## aqueous cleavage of the Si-O bond of Si(OH)3-OAl(OH)3⁻ (a cluster model of a silicate of Al) by HF, 3 further explicit waters, etchant at 1 mol/L, associative path
LC-ωPBE-D3(BJ)/SMD//B3LYP-D4 results
remark: this method missed its lab check; the change with temperature is unreliable; the metal has fewer neighbors than in many solids, so may react far more easily than its film; the metal may hold too few waters; forms with a further bridge, which can be much lower, were left out
log10 of the pseudo-first-order Eyring rate constant per bond in s⁻¹ at 80 °C and 1 mol/L etchant: 2.2

## InGaZnO$_{4}$ in a low-density amorphous state at 4.75 g/cm³, O atom (bonded to 2 In, 1 Ga and 1 Zn; to 2 In and 1 Ga without the defect; 3.32 Å from the defect) at an O vacancy (charge 0; the missing O was bonded to 2 In and 1 Ga; nearest metals In at 1.5 Å, Ga at 1.9 Å, Zn at 3.0 Å, In at 3.1 Å and Ga at 3.4 Å)
LAK on r²SCAN geometries results
remark: such values missed their lab check; a learned potential made the glass; includes a lasting rearrangement of the glass
¹⁷O quadrupole coupling constant (C_Q): 3.30 MHz

## aqueous conversion of [Cu(C4H5O6)(H2O)5]⁺ (octahedral, doublet, ligand bound by 1 carboxyl O, protonated at alcohol O ×2 and carboxyl O) to [Cu(C4H5O6)(H2O)3]⁺ (square pyramidal, doublet, ligand bound by 1 alcohol OH and 1 carboxyl O, protonated at alcohol O, carboxyl O and coordinated alcohol O), balanced by liquid water; ligand, in any protonation state: L-tartrate
ωB97M-V/SMD//B3LYP-D4 with 12 explicit outer waters and a learned potential's vibrations results
remark: not checked against measurements; unsure by about 10 kJ/mol
standard Gibbs energy difference (products − reactants) at 25 °C: 2.0 kJ/mol

## carbon (#227), V$_\text{C}$-O$_\text{C}$, charge 0, spin 1, about C3v symmetry, nucleus: C with 4 C at 1.49 to 1.55 Å, 1.49 Å from the atom with the most spin, mean of 3 alike
r²SCAN on HSE06 geometries results
remark: in a test radical the isotropic part was over 25% off the all-electron value
isotropic ¹³C hyperfine coupling constant: -10.5 MHz
b(¹³C) (where A∥ = a + 2b): 0.65 MHz

## tantalum nitride (#187), unsupported 2.16-nm-thick nanosheet with (0001) faces, made, 15 atomic layers, both faces Ta-terminated, 300 K, current along [11-20]
PBEsol + non-self-consistent spin-orbit coupling on rescaled r²SCAN geometries results
remark: not checked against measurements; functionals differ widely on its moments
ballistic conductance per unit width: 8.45 G₀/nm
ballistic conductance per unit area: 0.304 ×10¹⁵ S/m²
ratio of ballistic conductance per cross-sectional area to that of the bulk: 16.0
σ/σ$_{bulk}$ (same constant τ): 15.3

## gaseous Ir(C2H4)(SiH3)2(acac), acac: acetylacetonate
ωB97X-D3(BJ) results
electric dipole moment: 4.86 D

## the gas-phase reaction ZnCl(O2CH) → ZnCl + O2CH
a collision-limit estimate on PBE0-D3(BJ) results
remark: not checked against measurements
upper limit of log10 k∞ (k∞ in s⁻¹) at 200 °C: -25.8
upper limit of log10 k∞ (k∞ in s⁻¹) at 300 °C: -18.0
upper limit of log10 k∞ (k∞ in s⁻¹) at 400 °C: -12.6

## single F-for-Ni substitution (site depth 3.8 Å) in Ni-terminated δ-Ni$_{2}$Si(100), axes b < a < c, F relaxes off the site
r²SCAN+rVV10 on rescaled rev-vdW-DF2 geometries results
remark: the same calculation in rev-vdW-DF2 missed its lab check on pure metals; the clean slab may be magnetic
energy to replace nickel with fluorine, using ferromagnetic solid nickel and gas-phase HF minus ½ H$_{2}$ as reservoirs: 2.73 eV

## gas-phase dissociative ionization e⁻ + ZnMe(NCO) → ZnMe + NCO⁺ + 2 e⁻
B2GP-PLYP-D3(BJ)//ωB97X-D3(BJ) results
remark: not checked against measurements
thermochemical onset at 0 K: 16.42 eV

## hydroxyl-terminated monoclinic HfO$_{2}$($\bar{1}$11) with 2.3 terminal and 2.3 bridged OH per nm², band of the bend of OH bonded to two Hf (the highest in wavenumber of 4 such; one mode per cell) at the reacting site after the step O-H* + Hf(OMe)4 → O-Hf(OMe)3* + MeOH, 1.3 nm² cell
GGA-PBEsol results
remark: not checked against measurements; the product may have lower forms
infrared band strength per cell for out-of-plane polarisation: 2.4 km/mol

## one carbon atom incorporated on the zirconium sublattice of ZrSi$_{2}$ at 1.1 Å below the silicon-terminated (021) face, axes c < a < b, C relaxes off the site
RPBE on rescaled rev-vdW-DF2 geometries results
remark: the same calculation in rev-vdW-DF2 missed its lab check on pure metals; metastable, as a structure with a displaced host atom lies lower
substitution energy E$_{subst}$ with CH$_{4}$ gas minus 2 H$_{2}$ as the C source and solid Zr as the Zr sink: 5.89 eV
segregation energy E$_{seg}$ with respect to the same type of site at a depth of 4.6 Å (negative if this site is favoured): -0.75 eV

## gas-phase dissociative ionization e⁻ + GeMeBr2 → GeBr2 + CH3⁺ + 2 e⁻
PBE0-D3(BJ)//ωB97X-D3(BJ) results
remark: not checked against measurements
thermochemical onset at 0 K: 11.35 eV

## thermal ALD cycle RuH$_{2}$(PF$_{3}$)$_{4}$ / purge / CH$_{3}$OH / purge for Ru on Ru(0001), doses: 10 Pa for 2 s then 100 Pa for 10 s, with 5 s purges
a mean-field microkinetic model on r²SCAN+rVV10//rev-vdW-DF2 (worse than guessing on published processes) results
remark: this model missed its lab check; no growth of Ru, with solid C favoured; that may be false, as this functional puts deposition too far uphill
net number of Ru atoms deposited per unit area per cycle at 100 °C: 0.15 atoms/nm²

## Al$_{0.75}$Sc$_{0.25}$N (wurtzite), Y content 4.17% of cation sites, stress-free, one quasi-random Al34Sc12Y2N48 cell
r²SCAN+rVV10 results
average Bader charge of Al: 2.49 e
average Bader charge of Sc: 1.88 e
average Bader charge of Y: 1.97 e
average Bader charge of N: -2.32 e

## β-Si3N4(0001) with 6.0 NH2 and 6.0 NH per nm², reaction N-H* + SiHCl3 → N-SiCl3* + H2 (first ligand exchange), 1.50 nm² cell
HSE06-D3(BJ)//r²SCAN+rVV10 with a CCSD(T) cluster correction results
remark: not checked against measurements
E$_{ads}$ before reaction (negative = bound): -0.69 eV
reaction energy after byproduct desorption, relative to the separated reactants: -1.19 eV
reaction energy ΔE$_{r}$ before product desorption, referenced to the separated reactants: -1.27 eV
gaseous product desorption energy: 0.07 eV

## indium zinc oxide (amorphous, 1 In per 1 Zn), Zn atom (neighbours O at 1.95, 1.97, 1.98 and 2.03 Å; H at 1.74 Å; nearest metal Zn at 2.92 Å; 1.74 Å from the defect) at interstitial H (charge 0; as H on metal; nearest metals Zn at 1.7 Å, Zn at 1.8 Å, In at 3.0 Å, In at 3.1 Å and Zn at 3.2 Å)
HSE06 on r²SCAN geometries results
remark: a learned potential made the glass; the structure isn't a minimum in HSE06; this form is never the stable one in HSE06
s-channel spin population in the atom's projector augmented-wave sphere: -0.015 electrons
p-electron spin moment of the atom within its PAW sphere: -0.009 electrons
n$_{d}$↑ − n$_{d}$↓ in the atom's PAW sphere: 0.075 electrons

## one N atom replacing one O atom in amorphous In-Zn oxide (In:Zn atomic ratio 1:5), at an O site originally bonded to Zn at 1.94 Å, Zn at 1.96 Å, Zn at 1.96 Å, Zn at 2.03 Å
DD-PBE0 results
remark: a learned potential made the glass; not checked against measurements, and a related check on crystals missed; one site in one model
V_O filling energy per ½N$_{2}$ (charge 0 vacant, -1 occupied, ε$_{F}$ at the CBM, negative if energy is released): 0.23 eV
V_O filling energy per ½N$_{2}$ (charge +2 vacant, -1 occupied, ε$_{F}$ at the CBM, negative if energy is released): -0.73 eV

## fluorinated (111) surface of cubic bixbyite In$_{2}$O$_{3}$, 3.4 F atoms/nm², reaction In(CH3)* + F* + Al(CH3)3(g) → In(CH3)2* + AlF(CH3)2(g) at a top In atom (originally bonded to 3 O and 3 F), 1.78 nm² cell
HSE06-D3(BJ)//r²SCAN+rVV10 results
remark: not checked against measurements; a state may be metastable
ΔE$_{rxn}$ for the ligand-uptake step: 0.88 eV

## gas-phase ion-pair formation e⁻ + BMe2(SMe) → BMe2⁺ + SMe⁻ + e⁻
PBE0-D3(BJ)//ωB97X-D3(BJ) results
remark: not checked against measurements
thermochemical onset at 0 K: 8.84 eV

## crystalline InGaZnO$_{4}$ (R3m) at a substitutional Sb doping level of 1.4×10²¹/cm³ (Zn-site fraction 11.1%), crystal with Ga and Zn in separate layers, periodic array of neutral dopants, at the undoped r2SCAN lattice, no spin-orbit coupling
HSE06 on r²SCAN geometries results
remark: not checked against measurements; one dopant per cell can't show mixed charge states
free-electron count per dopant: 1

## α-quartz germanium dioxide, B$_\text{i}$
G₀W₀@r²SCAN + r²SCAN relaxation energies results
remark: a lower state may be missing; not converged with the cell's size; an unsure finite-size correction; the host's gap may be too narrow; the carriers probably lie mostly on the host's atoms; the guest may have taken a host atom's site; not checked against measurements
(+3/+1) transition level above the valence band: 2.67 eV

## wurtzite aluminum nitride, Ca$_\text{Al}$, net spin 2 μB at charge +1 and 1 μB at charge 0
HISS results
remark: such barriers missed their lab check, and real ones can be far lower
classical barrier for hole capture at charge state 0 (configuration-coordinate diagram): 0.00 eV
Marcus hole-capture barrier, q = 0: 0.00 eV

## polar Pca2₁ HfO$_{2}$ containing Mg on 6.25% of cation sites together with compensating O-site vacancies on 3.12% of O sites, stress-free, one quasi-random Hf30Mg2O62 cell
r²SCAN+rVV10 results
remark: not checked against measurements
unit-cell edge length a: 5.204 Å
unit-cell parameter b: 5.024 Å
lattice constant c: 5.059 Å

## CH$_{3}$CCH(a) → CH$_{3}$CC(a) + H(a) on the Si-terminated (110) face of Mo$_{3}$Si
rev-vdW-DF2 results
remark: this method missed its lab check
activation barrier relative to the adsorbed reactant: 1.02 eV
transition-state energy referenced to the vapour-phase reactant: -1.20 eV

## iridium (#225), unsupported 1.09-nm-thick nanosheet with (110) faces, made, 8 atomic layers, with 9.5 H atoms/nm² adsorbed in an ordered layer on the top face, 300 K, current along [001]
PBEsol + non-self-consistent spin-orbit coupling on rescaled r²SCAN geometries results
remark: not checked against measurements
Sharvin conductance per width G$_{Sh}$/W at a Fermi-level offset of -0.2 eV: 12.1 G₀/nm
Sharvin conductance per width G$_{Sh}$/W at a Fermi-level offset of -0.1 eV: 14.2 G₀/nm
Sharvin conductance per width G$_{Sh}$/W at a Fermi-level offset of +0.1 eV: 13.6 G₀/nm
Sharvin conductance per width G$_{Sh}$/W at a Fermi-level offset of +0.2 eV: 13.7 G₀/nm

## the reaction HN(CH3)2* → N(CH3)2* + H* on Mo(321)
harmonic transition-state theory on rev-vdW-DF2 results
remark: this method missed its lab check on barriers
log10(k$_{1}$/s⁻¹), forward step, T = 200 °C: 7.5
log10(k$_{1}$/s⁻¹), forward step, T = 300 °C: 8.4
log10(k$_{1}$/s⁻¹), forward step, T = 400 °C: 9.0
log10 of the reverse rate constant in s⁻¹ at 300 °C, per site at unit coverages: -3.1
log10 of the reactive sticking probability at 300 °C: 0.0

## Cd$_{2}$SrGe$_{2}$ (#139), r2SCAN structure
GGA-PBEsol results
ρλ along the a axis at constant λ: 23.2 ×10⁻¹⁶ Ω m²
(ρ₀λ)_c, constant mean free path: 12.3 ×10⁻¹⁶ Ω m²
constant-mean-free-path ρλ (harmonic mean over the three principal axes): 17.9 ×10⁻¹⁶ Ω m²

## second intermediate in the aqueous cleavage of the B-O bond of B(OH)F-OSi(OH)3 (a cluster model of borosilicate glass) by acid hydrolysis with H3O⁺, 3 further explicit waters, etchant at 1 mol/L, associative path; at this point: adduct
ωB97M-V/SMD//B3LYP-D4 results
B(central)–O(leaving) Wiberg index: 0.54
IAO partial charge of the central B: 0.98 e
partial charge on the leaving oxygen from intrinsic atomic orbital analysis: -0.80 e

## LiPt (P-6m2), r2SCAN structure
r²SCAN+SOC results
ρλ along the a axis at constant λ: 7.82 ×10⁻¹⁶ Ω m²
(ρ₀λ)_c, constant mean free path: 37.2 ×10⁻¹⁶ Ω m²
constant-mean-free-path ρλ (harmonic mean over the three principal axes): 10.6 ×10⁻¹⁶ Ω m²

## clean anatase TiO$_{2}$(101), surface O atom (bonded to O and 3 Ti; 0.5 Å below the adsorbate-free surface's top heavy atom; one of 2 alike) beside reacted F2 (split into 2 × F (on Ti)), coverage 0.86 per nm²
r²SCAN ΔSCF on r²SCAN+rVV10 geometries results
remark: its lab check passed, but had no case like this; other products may be lower; less sure, as electrons probably drifted into a level that the hole pulls down
O 1s core-electron binding energy (CEBE) from the adsorbate-free substrate's vacuum level on a scale anchored to one measured line: 538.02 eV
ΔBE(O 1s) vs. the substrate peak: 2.44 eV
relaxation contribution to the O 1s chemical shift with respect to the substrate peak: 0.39 eV

## 3-layer stack of BN in Ab Bc Ca stacking, sites lettered from the bottom, anions in capitals, in an applied vertical field D/ε0, positive upward, atoms held fixed, steps are vacuum above minus below, without the applied field's own drop
DFT-LDA results
remark: not checked against measurements
dipole potential step at E$_{ext}$ = 2 V/nm: 1548.8 mV

## borophosphosilicate glass with a 3:2:14 molar ratio of boron to phosphorus to silicon (model composition Si$_{28}$B$_{6}$P$_{4}$O$_{75}$), reaction P=O + NH3 → P(NH2)-OH of one molecule with one P=O bond, at one 1.45 Å bond picked for a low transition state, with the attacked P bonded to O at 1.45, O at 1.56, O at 1.57 and O at 1.58 Å, and the double bond's O to P at 1.45 Å, the 2nd of 2 such, in the product
r²SCAN+rVV10 results
remark: the glass is a bond-switching model
distance from the attacked P to the double bond's O: 1.61 Å
distance between the attacked P and the N of the molecule: 1.73 Å
distance between the N of the molecule and the transferred H: 2.32 Å
distance from the double bond's O to the transferred H: 0.97 Å